Computed values

[r²SCAN-D4//ωB97X-D3(BJ)] gaseous Al(C5Me5), name: (pentamethylcyclopentadienyl)aluminium (remark: not checked against measurements): VIE = 7.11 eV, ionization energy (adiabatic) = 6.78 eV
[rev-vdW-DF2] InMe3 adsorbed on bare C54-TiSi2(001), coverage 0.64 per nm², reacted: split into InC2H6 (on Si and Ti) and CH3 (on Si), 1 In-C bond opened (remark: not checked against measurements; the thin slab distorts; the surface is metastable, as it has a lower form; other products may be lower): adsorption energy of the reacted state relative to the gas-phase molecule (negative if exothermic) = -2.20 eV
[PBE0-D3(BJ)/SMD//B3LYP-D4] NH2O⁻-mediated Si–O bond scission in the SiO2 model cluster Si(OH)2F-OSi(OH)3 in water, 3 further explicit waters, etchant at 1 mol/L, associative path (remark: this method missed its lab check): Gibbs free energy of the reactant complex relative to the separated reactants at 25 °C = -53.8 kJ mol⁻¹, ΔG‡(TS1) vs. separated reactants (Si–O formation + H transfer, 25 °C) = -20.2 kJ mol⁻¹, G(adduct intermediate) − G(separated reactants) at 25 °C = -39.2 kJ mol⁻¹, ΔG‡(TS2) with respect to the separated reactants for Si–O bond scission at 25 °C = 17.7 kJ mol⁻¹, product-complex free energy at 25 °C, referenced to the free reactants = -28.6 kJ mol⁻¹
[LC-ωPBE-D3(BJ)/SMD//B3LYP-D4] the aqueous cleavage of the Ge-Ge bond of GeH(OH)2-GeH3 (a cluster model of germanium) by HF, 3 further explicit waters, etchant at 1 mol/L, associative path (remark: this method missed its lab check; the change with temperature is unreliable; ωB97M-V's barriers for Ge and SiGe are far above those from measured etch rates): lg(k/s⁻¹) per bond from Eyring theory at 80 °C and c(etchant) = 1 mol/L = -12.4
[RPBE] 2-atom Mo cluster on the bare NiAl(110) surface, lowest form found, unreacted with the surface (remark: the same calculation in r2SCAN+rVV10 missed its lab check): Eb/n relative to isolated adatoms (positive = attractive) = 1.18 eV, dissociation energy for loss of one atom as an isolated adatom = 2.37 eV, energy per atom above the bulk-metal reference = 2.07 eV, cluster binding energy per atom with respect to atoms in vacuum (> 0 if bound) = 3.59 eV
[harmonic transition-state theory on optB88-vdW//rev-vdW-DF2] Mo(110) surface reaction step MoO2Br2(s) + AlH2(s) → AlH2Br(s) + MoO2Br(s), with (s) denoting an adsorbed surface species (remark: the same calculation in rev-vdW-DF2 missed its lab check on barriers; only an estimate, as no saddle converged): log10 of the site-normalized forward rate constant in s⁻¹ at unit coverages, 200 °C = 4.4, log10 of the site-normalized forward rate constant in s⁻¹ at unit coverages, 300 °C = 5.8, log10 of the site-normalized forward rate constant in s⁻¹ at unit coverages, 400 °C = 6.7, 300 °C reverse rate constant per site at unit coverages, log10(k/s⁻¹) = 7.4
[scalar-relativistic r²SCAN] isolated neutral H–Ag atom pair, lowest electronic state found, positive if the Ag end is positive: dipole moment with the atoms 0.25 Å apart = 0.54 D, dipole moment with the atoms 0.3 Å apart = 0.63 D, dipole moment with the atoms 0.35 Å apart = 0.70 D, dipole moment with the atoms 0.4 Å apart = 0.75 D, dipole moment with the atoms 0.45 Å apart = 0.78 D, dipole moment with the atoms 0.5 Å apart = 0.81 D
[PBEsol ΔSCF on r²SCAN+rVV10 geometries] a-InGaZnO4 (6.9 OH/nm²), C atom (bonded to 3 H and Al; C-Al 1.97 Å) of intact adsorbed AlMe3, coverage 0.86 per nm² (remark: not checked against measurements; one small patch, and a learned potential made the glass; the surface is metastable, as it has a lower form; at best metastable, as a reacted form is lower): C 1s CLS (reference: C bonded to 3 H and Al in TMAl gas) = -1.81 eV
[rev-vdW-DF2] Cl on S's site in free-standing monolayer WS2 (2H) under 2% biaxial compression (remark: a lower bound, as the guest's own compounds aren't counted; not checked against measurements): neutral defect formation energy (W-rich, Cl from Cl2 gas) = 0.30 eV, neutral defect formation energy (S-rich, Cl from Cl2 gas) = 1.52 eV
[RPBE + transition-state theory with r²SCAN vibrations] YSi [Cmcm, #63], 0.2 at.% excess Y (remark: the same calculation in r2SCAN missed its lab check on diffusion in compounds; a lower path may exist): -d ln D/d(1/kBT) at 300 °C, D being the net-transport (not tracer) diffusivity of Si along b = 3.79 eV, log₁₀ of the b-axis Si diffusivity for net mass transport (not the tracer diffusivity) in cm²/s at 100 °C = -52.7, log₁₀ of the b-axis Si diffusivity for net mass transport (not the tracer diffusivity) in cm²/s at 300 °C = -34.7, log₁₀ of the b-axis Si diffusivity for net mass transport (not the tracer diffusivity) in cm²/s at 400 °C = -29.8
[r²SCAN molecular dynamics] Si(100)-(2×1):F with one F per dimer Si atom, one impact of a neutral 15 eV Ar atom, incident along the normal, aimed at a point 0.1 Å from the highest atom, which is F, on a line that passes 0.11 Å from F 1.5 Å above the top and 0.60 Å from Si at the top, slab at 0 K, depths below the host's highest atom, negative above it (remark: one trajectory, not a mean): depth z of the projectile 111.6 fs into the simulation = -2.28 Å, depth z of the projectile 153.6 fs into the simulation = -2.11 Å, depth z of the projectile 237.6 fs into the simulation = -1.94 Å, depth z of the projectile 279.6 fs into the simulation = -2.09 Å, depth z of the projectile 321.6 fs into the simulation = -2.60 Å, depth z of the projectile 399.6 fs into the simulation = -3.80 Å
[PBEsol (partly with r²SCAN force constants) + T-matrix and Boltzmann transport] zinc-blende AlAs [F-43m], F on As's site, charge +2, F relaxed off the site, no free-carrier scattering (remark: the same calculation in r2SCAN missed its lab check on dopants that give free carriers; the defect's scattering is probably a little low): lattice thermal conductivity at 300 K for a defect concentration of 1 × 10¹⁷ cm⁻³ = 70.2 W/mK, lattice thermal conductivity κL (300 K, 1e18 defects/cm³) = 67.5 W/mK, κ_lat(300 K) at a defect concentration of 1×10¹⁹ cm⁻³ = 51.0 W/mK, lattice thermal conductivity at 300 K for a defect concentration of 1 × 10²⁰ cm⁻³ = 21.5 W/mK, lattice part of the thermal conductivity at 300 K with 1 × 10²¹ defects per cm³ = 7.05 W/mK
[PBEsol on HSE06 geometries] monoclinic Ga2O3, Mg-on-Ga substitution, charge +1, spin 1, on the Ga site with 6 O at a mean 2.00 Å, about C1 symmetry, nucleus: Ga with 4 O at 1.81 to 1.92 Å, 1.92 Å from the atom with the most spin: ⁶⁹Ga quadrupole coupling constant = 27.8 MHz, Voronoi spin population of the atom = -0.004 electrons
[r²SCAN+rVV10] amorphous HfSiO4, reaction Hf-O + NH3 → Hf-NH2 + H-O of one molecule with one Hf-O bond, at one 1.97 Å bond picked for a low transition state and for a low product, with the attacked Hf bonded to 6 O, and the leaving O to 2 Hf at an angle of 107° to the bond (remark: barely checked against measurements; a learned potential made the glass; other bonds change too; probably about 0.2 eV too low, to judge by coupled cluster on molecules; the search is unsure in glasses with a metal; the attacked bond doesn't fully break): transition-state energy relative to the gas-phase molecule and pristine glass = 0.01 eV
[ωB97X-D3(BJ)] gaseous RuCl2⁻, quartet, anion of: ruthenium dichloride: harmonic vibrational frequency of mode 1 of 4 (ascending order) = 79 cm-1, harmonic vibrational frequency of mode 2 of 4 (ascending order) = 80 cm-1, harmonic vibrational frequency of mode 3 of 4 (ascending order) = 287 cm-1, harmonic vibrational frequency of mode 4 of 4 (ascending order) = 346 cm-1
[r²SCAN with semicore states] amorphous InGaZnO_x (In/Ga/Zn molar ratio 2/2/1), O atom (bonded to 4 In at 2.00 to 2.62 Å), defect-free, quenched sample 4 (remark: such values missed their lab check; a learned potential made the glass): C_Q(¹⁷O) = 4.33 MHz
[r2SCAN] diamond-cubic Ge, C–N defect pair (C_Ge–N_Ge), at the measured lattice, charge -3, atom: Ge with 1 N at 1.87 Å and 3 Ge at 2.44 to 2.45 Å, 1.9 Å from the defect: ground-state Bader charge of Ge = 0.46 e, Bader charge difference Δq of Ge (defective minus pristine crystal) = 0.46 e
[r²SCAN+rVV10] clean CoSi2(111) with the surface stacking sequence Si/Co/Si, surface Si atom (bonded to H, 3 Co and 3 Si, and to Si of the adsorbate; 0.1 Å below the adsorbate-free surface's top heavy atom) beside reacted SiH2Cl2 (split into ClH2Si (on Co and Si) and Cl (on Co and Si)), coverage 0.91 per nm² (remark: other products may be lower): length of the Si–H bond = 1.62 Å, shortest Si–Co bond length = 2.23 Å, longest Si-Co bond distance = 2.29 Å, shortest Si–Si bond length = 2.52 Å, longest Si-Si bond distance = 2.60 Å, Si–Si bond length to the adsorbate = 2.44 Å
[PBEsol on rescaled r²SCAN geometries] Cu [Fm-3m, #225], H interstitial defect, most stable site, H next to 6 Cu, H taken from H2 gas: heat of solution without zero-point correction = 0.29 eV, ZPE-corrected solution energy (ZPE from r2SCAN) = 0.30 eV
[optB88-vdW//rev-vdW-DF2] CH3OH adsorbed at the (011) face of PtSi with Si termination (axis convention b < a < c) (remark: the same calculation in rev-vdW-DF2 missed its lab check): adsorption energy (negative values indicate binding) = -0.81 eV, formation energy taking CH4(g), H2O(g) and H2(g) as reference states = 0.34 eV
[rev-vdW-DF2] Pd(111) with adsorbed CF2 and no other surface species or termination layer, coverage 0.95 per nm², intact (remark: the same calculation in r2SCAN+rVV10 missed its lab check): E_ads (negative for stable adsorption) = -2.56 eV
[r²SCAN+rVV10] single Mn adatom on substrate-free graphene with a Stone-Wales defect, where it lands, in a periodic sheet of 72 atoms: vacuum level on the atom's side minus Fermi level = 4.35 eV
[HSE06 (relaxed in HSE06)] nitrogen incorporated in place of oxygen in an amorphous oxide of In, Ga and Zn in the atomic ratio 10:1:1, at an O site originally bonded to In at 2.07 Å, In at 2.10 Å, In at 2.16 Å (remark: a learned potential made the glass; not checked against measurements, and a related check on crystals missed; the RPA puts such levels lower in energy; one site in one model): (+/-) transition level below the conduction band = 0.20 eV
[r²SCAN on r²SCAN+rVV10 geometries] clean (0001)-oriented α-Al2O3 surface, C atom (bonded to 3 H and N; one of 4 alike) of intact adsorbed SiMe2(NMe2)2, coverage 0.73 per nm² (remark: at best metastable, as a reacted form is lower): ground-state Bader charge of C = 0.27 e, Bader charge on core-ionised C, counting the hole's positive charge = -0.82 e, increase in the adsorbate's Bader electron population with the core hole (an overestimate of the charge transfer) = 0.09, initial-state C 1s CLS range over like atoms (max − min) = 0.35 eV